single-silanol-terminated (101) surface of α-cristobalite SiO2 with a hydroxyl density of 4.9 nm⁻², etch step (*O)3SiF + HF(g) + H2O(g) → (*O)2SiF2 + *OH + H2O(g) (HF breaking the Si-O back bond, with H2O as the proton's relay; biaxially strained by -2%), 1.57 nm² cell; HSE06-D3(BJ)//r²SCAN+rVV10 with a CCSD(T) cluster correction (remark: not checked against measurements); combined adsorption energy E_ads of both molecules in the pre-reaction complex (negative if favourable): -1.14 eV; overall reaction energy (isolated reactants to isolated products): 0.35 eV; E(adsorbed products) − E(separated reactants): -0.33 eV